With r2SCAN+rVV10, we obtain for Ir(111)/Si3N4(0001) (α-silicon nitride type) (remark: this method failed its lab check) an ideal work of separation of 1.81 J/m^2, an adhesion energy Wad (capped at twice the metal's surface energy) of 1.81 J/m^2 and an angle of contact of 112 degrees.